Crystal  Space group  System  Theory  Result
GeHfO3  R3m, no. 160  (11-20) surface, 11.5-Å-thick slab  HSE06 hybrid DFT  surface energy 0.66 J m-2
Cd5S2Se4Zn  P31m, no. 157  (10-10) surface, 6.3-Å-thick slab  r2SCAN meta-GGA  calculated band-gap energy 2.22 eV
BGaN2  P3m1, no. 156  (11-20) surface, 4.3-Å-thick slab  r2SCAN meta-GGA  calculated min. direct gap 1.881 eV
Hf4S10Zr  P-3m1, no. 164  neutral S vacancy defect (site 2 of 5), vs. pure elements, 60 atoms/cell  rVV10  defect formation enthalpy ΔHf 4.29 eV